Crystal & Symmetry & Functional & Remark & Result \\
\hline
monoclinic UIBr6 & C2/m, No. 12 & HSE & - & calculated minimum direct band gap 2.28 eV \\
rhombohedral PtLiF6 & R-3, No. 148 & r²SCAN & - & product of resistivity and electron mean free path along the least favourable axis 69.6 ×10⁻¹⁶ Ω m²; spin polarisation of the current -100 % \\
orthorhombic ZnSc3N & Cmmm, No. 65 & r²SCAN & - & position of the reflectivity dip 700 nm; reflectivity at the dip wavelength 43 % \\
Ba2AgNpS5 & Cmc21 & r2SCAN+rVV10 & - & distance to the convex hull 64 meV atom⁻¹; E_coh 4.84 eV per atom; ρ 5.53 g/cc; DFT+SOC formation energy -1.739 eV per atom \\
Ni3Ir7 & C2/m & r²SCAN & - & product of resistivity and electron mean free path along the least favourable axis 11.0 ×10⁻¹⁶ Ω m²; spin polarisation of the current -13 % \\
cubic Zn4Pd4Ba3 & I-43m, No. 217 & r²SCAN & - & Ba 5p orbital occupancy per atom 6.0; occupied Ba 5p band center relative to the Fermi level -14.03 eV; Pd 4d orbital occupancy per atom 9.6; occupied Pd 4d band center relative to the Fermi level -2.87 eV; Zn 3d orbital occupancy per atom 10; occupied Zn 3d band center relative to the Fermi level -7.25 eV \\
rhombohedral ZrCe4O10 & R-3m, No. 166 & r²SCAN & - & density-of-states mass of conduction electrons 19 m_e; conduction-band effective DOS at 300 K 2.1e+21 cm⁻³; splitting between the lowest and second-lowest conduction bands 0.01 eV; mh* 3.1 m_e; valence-band density-of-states effective mass 5.6 m_e; hole effective density of states (Nv) at 300 K 3.3e+20 cm⁻³ \\
cubic Zn4B6O12S & I-43m, No. 217 & GW (G₀W₀@r2SCAN) & - & calculated bandgap energy 7.55 eV \\
TlSb4F13 & I-4 & r2SCAN shifted to the HSE06 gap & - & long-wavelength index of refraction 1.69; ε_inf 2.87; refractive index at 589 nm 1.72; double refraction at long wavelengths 0.029; refractive-index anisotropy at 589 nm 0.032; Abbe value 37 \\
triclinic C6H22Cl4N2Sn & P-1, No. 2 & r2SCAN+rVV10 & - & elastic stiffness C24 -0.6 GPa; elastic stiffness C25 2.5 GPa; elastic stiffness C26 -0.3 GPa; elastic stiffness C34 3.1 GPa; elastic stiffness C35 1.9 GPa; elastic stiffness C36 0.3 GPa \\
hexagonal Pt6MnTi & P63/mmc, No. 194 & r²SCAN & - & magnetic moment 0.00 Bohr magnetons per atom \\
monoclinic InCmCl6 & C2, No. 5 & r2SCAN+rVV10 & - & atomic volume 28.8 Å³ per atom \\
PtGeO4 & C2/m & HSE & - & calculated bandgap energy 3.54 eV \\
ScMgSn & P4/nmm & r²SCAN & - & average Bader charge of Sc 1.42 e; average Bader charge of Mg 1.43 e; average Bader charge of Sn -2.84 e \\
tetragonal Rh2CoMgN & P4/mmm, No. 123 & r²SCAN & - & CIELAB lightness 80; a* 3; b* value 7; metric chroma C*ab 7 \\
tetragonal Al5MnZr & P4/mmm, No. 123 & r²SCAN & - & bulk modulus K 100 GPa \\
tetragonal LaC2 & I4/mmm & r²SCAN & - & R at λ = 450 nm 7 %; R at λ = 550 nm 62 %; R at λ = 633 nm 85 %; R at λ = 650 nm 86 % \\
trigonal PaLiCsCl6 & P-31c, No. 163 & r2SCAN+rVV10 & - & magnetic polarization J 0.038 T \\
ScRhGa & P-62m & r²SCAN & metallic, and in good metals electrons carry most of the heat & K/μ 5.02; longitudinal wave velocity 4.81 km/s; transverse elastic wave velocity vt 1.91 km/s; average acoustic velocity 2.16 km/s; TD 252 K; minimum lattice thermal conductivity κ_min 0.73 W/m-K \\
tetragonal AlLaSi & I41md, No. 109 & r²SCAN & - & La 5d orbital occupancy per atom 2.3; occupied La 5d band center relative to the Fermi level -2.17 eV; La 4f orbital occupancy per atom 0.1; occupied La 4f band center relative to the Fermi level -2.01 eV; Al 3p orbital occupancy per atom 2.0; occupied Al 3p band center relative to the Fermi level -3.26 eV \\
CoRh12Ir3 & P4/mmm & r²SCAN & - & magnetic moment 0.00 Bohr magnetons per atom \\
Co2PuI8 & P-1 & r2SCAN+U+rVV10 & - & D(EF) with spin-orbit interaction 0.46 per eV per atom \\
Fe5Pt6Al & Cmmm & r²SCAN & - & D(EF) with spin-orbit interaction 0.54 per eV per atom; cohesive energy with SOC 5.24 eV per atom \\
rhombohedral Ba2SeBr2 & R-3m, No. 166 & r2SCAN+rVV10 shifted to the HSE06 gap & - & ordinary refractive index at 589 nm 1.98; real part of the refractive index for E ∥ c at 589 nm 1.93 \\
Cs3AsS4 & I-43m & HSE & - & calculated minimum direct band gap 3.48 eV; calculated E_gap with SO coupling 3.42 eV \\
Bi2ZrF11 & Ibam & r²SCAN & - & F 2p orbital occupancy per atom 5.6; occupied F 2p band center relative to the Fermi level -2.95 eV \\
monoclinic GaCa3 & P21/m, No. 11 & r²SCAN & - & elastic stiffness C44 20.3 GPa; elastic stiffness C55 13.3 GPa; elastic stiffness C66 11.0 GPa; elastic stiffness C15 -1.6 GPa; elastic stiffness C25 6.3 GPa; elastic stiffness C35 -7.0 GPa \\
tetragonal Co2Sr3O7 & I4/mmm, No. 139 & r2SCAN+U & - & DOS(EF) 0.077 per eV per atom \\
MnPd3Cu4 & I4/mmm & r²SCAN & - & Mn 3d orbital occupancy per atom 5.5; occupied Mn 3d band center relative to the Fermi level -3.45 eV; Pd 4d orbital occupancy per atom 9.5; occupied Pd 4d band center relative to the Fermi level -3.01 eV; Cu 3d orbital occupancy per atom 9.8; occupied Cu 3d band center relative to the Fermi level -2.68 eV \\
orthorhombic Ga2Ca5Sb6 & Pbam, No. 55 & r2SCAN+rVV10 & - & ΔE(VB1–VB2) 0.00 eV \\
Na2CuFeF7 & Cc & r2SCAN+U & - & first-order pressure coefficient of the electronic gap -13.3 meV/GPa; calculated V(dE_g/dV) 0.74 eV; calculated direct band gap deformation potential ∂Eg,dir/∂ln V 0.74 eV; d ln M/d ln V 0.01; modulus of hydrostatic compression 55.8 GPa \\
orthorhombic AcCaAsH2 & Cmcm, No. 63 & r2SCAN shifted to the HSE06 gap & - & n (E ∥ a, λ = 589 nm) 3.52; index of refraction along b at a wavelength of 589 nm 3.68; real part of the refractive index for E ∥ c at 589 nm 3.45 \\